Simulation summary

compound	space group	case	experimental value	theory	remark	result
Al3Sr2BaGe3H3	R3	-	-	PBEsol	-	mh* (harmonic average over directions) 0.748 m_0; isotropic shear modulus μ (Hill approximation) 41.12 GPa; Hill-averaged Young's modulus 97.57 GPa; Γ-point frequency of the computational cell's topmost phonon branch 1224 cm-1; enthalpy of mixing ΔH_mix from the P3m1 end members BaAlGeH and SrAlGeH 2.073 meV atom⁻¹; Poisson's ratio (Voigt–Reuss–Hill average) 0.186
B2 ruthenium aluminide	-	under 3 GPa	-	PET-OMAD-S (machine-learned potential)	without LO-TO splitting	highest phonon wavenumber at q = 0 (without LO–TO splitting) 326 cm-1
InBP2	P-4m2	-	-	HSE06	-	computed bandgap energy 0.77 eV
Ti2CAs	R-3m	-	-	MACE-MPA-0 (machine-learned potential)	-	isotropic shear modulus μ (Hill approximation) 80.53 GPa; Hill-averaged Young's modulus 207.9 GPa; elastic constant C11 289.3 GPa; elastic constant C12 114.0 GPa; elastic constant C13 116.7 GPa; elastic constant C33 226.0 GPa
rock-salt NaF	Fm-3m	+1% uniaxial strain along [111]	-	PBE+D3	-	energy difference ΔE with respect to the unstrained lattice 0.211 meV atom⁻¹; uniaxial tensile stress (negative in compression) 0.569 GPa
PbTiSe3	P4mm	-	-	LDA	-	N(E) within ~0.2 eV of EF 0.143 states/eV per atom
AlB2-type titanium diboride	P6/mmm	-	-	PBEsol	-	total EPC strength λ 0.115; conduction-electron mean free path at 300 K 41.07 nm
B2 AuZn	Pm-3m	-	-	PBEsol	without LO-TO splitting	highest phonon wavenumber at q = 0 (without LO–TO splitting) 144 cm-1
antifluorite sodium sulfide	Fm-3m	-	-	PBE0@PBE	-	computed bandgap energy 4.17 eV
AlTi3B	Pm-3m	-	-	PBEsol	-	crystal density 3.977 g/cm³; average nearest-neighbor distance 2.291 Å; lattice parameter along the a axis 4.231 Å; average distance from the B site to its 6 nearest neighbors 2.115 Å
alpha-hafnium	-	-	bulk modulus = 109 GPa (300 K)	PET-OMAD-S (machine-learned potential)	-	bulk elastic modulus 95 GPa
Zn2SSe	P-4m2	-	-	Stillinger-Weber (force field)	-	V/N 21.5 Å³ per atom
Sn3Ag	P-6m2	-	-	r²SCAN	-	N(E) within ~0.2 eV of EF 0.436 states/eV per atom; Drude ħω_p (rms average over x, y and z) 8.041 eV; free-carrier plasma energy in the ab plane 8.636 eV; Drude plasma energy ħω_p along the c axis 6.694 eV; mean ρ0 × λ over crystal directions 9.360 10⁻¹⁶ Ω m²; bulk resistivity × MFP, basal plane 8.492 10⁻¹⁶ Ω m²
CsCl-type YTl	Pm-3m	-	-	PBE	-	elastic constant C44 31.42 GPa; Poisson's ratio (Voigt–Reuss–Hill average) 0.355
Ti2CuGa	I4/mmm	-	-	MACE-MPA-0 (machine-learned potential)	without LO-TO splitting	highest phonon wavenumber at q = 0 (without LO–TO splitting) 259 cm-1
W2RuAl5	P4/mmm	-	-	PBE	-	N(E) within ~0.2 eV of EF 0.569 states/eV per atom